compound & space group & case & theory & remark & formation energy E$_f$ [eV] \\
\hline
GeSiO4 & P-421m & neutral O interstitial, 24-atom cell, from the pure elements & DFT (PBEsol) & - & 4.07 \\
WHfS2Se2 & P3m1 & neutral S-on-Se antisite (next to 3 W), 24-atom cell, from the pure elements & MACE-MPA-0 (machine-learned potential) & doubtful: it includes the strain energy of another functional's geometry & -0.16 \\
PtSe$_2$ (platinum(IV) selenide) & - & neutral Pt$_\text{Se}$ in a sheet, 36-atom cell, Pt-rich & PET-OMat-S (machine-learned potential) & - & 1.56 \\
LuH$_2$ (lutetium dihydride) & No. 139 & neutral V$_\text{Lu}$, under -2% of biaxial strain in the (001) plane, 24-atom cell, H-rich & optB88-vdW & doubtful: it includes the strain energy of another functional's geometry & 1.03 \\